Computed values

C₂HfN₃Zr₄ (No. 8), (001) biaxial strain, ε = -1.6% by PBE => volume 12.1 Å³/atom